## TiN (100), bare, reaction [C7H5O2]* + MoCl5 → Cl* + [C7H5O2]MoCl4* at a full inhibitor layer of benzoic acid (bound by PhCOOH → C7H5O2* + ½ H2; 5.6 per nm²), 1.78 nm² of surface per supercell
r2SCAN+rVV10 results
remark: not checked against measurements; from a constrained structure, not a true saddle; its electronic state is in doubt
ΔE‡ relative to the separated reactants: 7.53 eV

## bare Ru(0001) surface, reaction Hf(NMe2)4 → Hf(NMe2)3* + NMe2* (Hf(NMe2)4 = tetrakis(dimethylamido)hafnium) at a full inhibitor layer of phenol (bound by phenol → C6H5O* + ½ H2; 2.5 per nm²), 1.57 nm² of surface per supercell
r2SCAN+rVV10 results
remark: not checked against measurements; from a constrained structure, not a true saddle; the inhibitors move aside, over an unknown barrier
ΔE‡ relative to the separated reactants: 1.01 eV
activation energy from the adsorbed state: 1.94 eV
shift of the transition-state energy by the inhibitor, inhibited less uninhibited surface, each at its best site: 4.21 eV

## amorphous HfO2 with 6.7 OH per nm², carrying the product of O-H* + Ru(EtCp)(dmpd) → O-Ru(EtCp)* + Hdmpd, reaction Ru(EtCp)* + H2 → RuH(EtCp)* + H* (with that H on an atom that held the fragment), 1.19 nm² cell
ωB97M-V//r2SCAN+rVV10 results
remark: not checked against measurements; an approximate top, which may be no true saddle; one patch of a glass that a learned potential made; the reference surface relaxed to a lower form
ΔE‡ relative to the separated reactants: 0.53 eV

## bare W(110), reaction [C4H9S]* + Mo(NtBu)2(NMe2)2 → NMe2* + [C4H9S]Mo(NtBu)2(NMe2) (Mo(NtBu)2(NMe2)2 = bis(tert-butylimido)bis(dimethylamido)molybdenum) at a full inhibitor layer of butanethiol (bound by BuSH → C4H9S* + ½ H2; 6.1 per nm²), 1.48 nm² cell
optB88-vdW//r2SCAN+rVV10 results
remark: not checked against measurements; an inhibitor lifts off the surface, over an unknown barrier; from a constrained structure, not a true saddle
ΔE‡ relative to the separated reactants: 7.71 eV
activation energy from the adsorbed state: 8.53 eV